First-principles data

1. amorphous InGaZnO4, O atom (neighbours In at 2.10 Å (which has 5 O), In at 2.12 Å (5 O), In at 2.13 Å (5 O); 2.85 Å from the defect) at an O vacancy (charge +2; the missing O was bonded to 1 In, 1 Ga and 1 Zn; nearest metals Zn at 2.3 Å, In at 2.6 Å, Ga at 2.7 Å, Zn at 3.2 Å and In at 3.4 Å): r2SCAN ΔSCF (remark: not checked against measurements; a learned potential made the glass; without the cell's charged background, about 0.2 eV higher per unit of positive charge) oxygen 1s core-level binding energy minus its mean value in the film without defects 0.10 eV